## TlMo6S8 (R-3)
r²SCAN results
density: 5.86 g/cm³
formation energy with respect to competing phases: 35 meV/atom
atomization energy per atom: 4.74 eV atom⁻¹
D(E$_F$): 0.67 per eV per atom